First-principles data

At the SevenNet-0 (machine-learned potential) level, Na3HF2 [Immm] (remark: without LO-TO splitting) shows a top zone-centre optical mode of 818 cm^-1.

At the r²SCAN level, Hg3SSe2 [P3m1] (uniaxially strained by -0.8% along [11-20]) (remark: without LO-TO splitting) shows a top zone-centre optical mode of 265 cm^-1.

At the r²SCAN level, Ni2In3 [P-3m1] (uniaxially strained by +1.6% along [11-20], zero transverse strain) (remark: without LO-TO splitting) shows a top zone-centre optical mode of 206 cm^-1.

At the HSE06 level, Ta2NbGa2 [P4/mbm] (lattice fixed to that of Ta2NbSi2) (remark: without LO-TO splitting) shows a top zone-centre optical mode of 337 cm^-1.

At the SevenNet-0 (machine-learned potential) level, MnRh2Al3 [P4/mmm] ((001) in-plane biaxial strain of +0.75%) (remark: without LO-TO splitting) shows a top zone-centre optical mode of 366 cm^-1.

At the PBEsol+D3(BJ) level, AgSbF6 [R-3] (at a pressure of 3 GPa) (remark: without LO-TO splitting) shows a top zone-centre optical mode of 608 cm^-1.

According to PBEsol, GeHfO4 [Cmmm] (remark: without LO-TO splitting) has a top zone-centre optical mode of 797 cm^-1.

According to PBEsol, Tl2ZrBr5I [I4mm] (remark: without LO-TO splitting) has a top zone-centre optical mode of 228 cm^-1.